Calculations on dissolved Os in WC (P-6m2) (rich limits set by the pure elements or spontaneous vacancies, ignoring other compounds) with PBEsol on r2SCAN geometries (remark: the same calculation in r2SCAN missed its lab check) yield a W-rich equilibrium activation enthalpy of diffusion via V_W, with its most stable site as the zero of energy of 10.73 eV and an equilibrium activation energy for diffusion by the W vacancy mechanism, relative to its most stable site (C-rich limit) of 10.24 eV.
With r2SCAN with semicore states, we obtain for an O atom (bonded to 3 Ga at 1.81 to 2.23 Å) in amorphous oxide of Ga and Zn in the atomic ratio 5:1 (defect-free, melt-quenched sample 6) (remark: such values missed their lab check; a learned potential made the glass) a ¹⁷O quadrupole coupling constant (C_Q) of 5.35 MHz.